Calculations on UGa3 (P4/mmm) with WC (remark: not the ground state) yield a net magnetic moment of 0.0 μB/atom.
With hybrid DFT (HSE06), we obtain for CoAlF6 (R-3) a net magnetic moment of 0.5 μB/atom.
Calculations on CrZn12 (Im-3) with DFT (LDA) (remark: not the ground state) yield a net magnetic moment of 0.2 μB/atom.
With DFT (r2SCAN), we obtain for V4O9 (Pnma) (+1.5% strain applied along the [010] axis) a net magnetic moment of 0.2 μB/atom.
With DFT (r2SCAN), we obtain for CuMn2InS4 (I-42m) (with the lattice vectors of CuMn2InSe4) a net magnetic moment of 0.0 μB/atom.
With AM05, we obtain for Co2Pd3Ni (C2/m) a net magnetic moment of 0.9 μB/atom.
With vdW-DF-cx, we obtain for Mn2FeIr2CoAl2 (P-4m2) a net magnetic moment of 0.9 μB/atom.
Calculations on Zr3FeSe6 (R-3) with hybrid DFT (HSE06) yield a net magnetic moment of 0.4 μB/atom.
With rVV10, we obtain for Pt2VMo2Se10 (P-3m1) a net magnetic moment of 0.1 μB/atom.
With AK13, we obtain for Cu2MnSiSe4 (I-42m) a net magnetic moment of 0.6 μB/atom.
Calculations on V2MoO6 (P-31m) (with the lattice vectors of Ta2MoO6) with hybrid DFT (HSE06) yield a net magnetic moment of 0.4 μB/atom.
With hybrid DFT (HSE06), we obtain for double perovskite Ba2CuOsO6 (-1.5% equibiaxial strain in (001)) (remark: doubtful: the run may have ended in a false, metastable or unconverged electronic or spin state) a net magnetic moment of 0.3 μB/atom.